Calculated properties

## Si3H8 adsorbed on the Br-precovered (6.4 nm⁻²), Si-terminated (112) surface of tetragonal WSi2, simulation cell of 1.24 nm² in the surface plane
rev-vdW-DF2 results
remark: the surface itself rearranges; the layer has a lower arrangement that the search missed
maximum Si-H bond length within the adsorbate: 1.50 angstrom
length of the Si–Si bond in the adsorbed state: 2.35 angstrom